formula	space group	system	theory	calculated direct gap Eg,dir [eV]
monoclinic CuCdAlSe3	Cm, no. 8	lattice parameters set to CuCdAlS3 values	HSE	1.960
AgCdSbO4	I-4	on the lattice of AgZnSbO4	HISS	2.817